Simulation summary

## LaRu2Ge2 [I4/mmm]
DFT (PBE) results
volume: 19 Å³/atom